1. YCrS3 (space group Pnma), (010) surface, ending in half a plane of Cr over S: r²SCAN direction-averaged surface stress (tensile positive) 0.2 N/m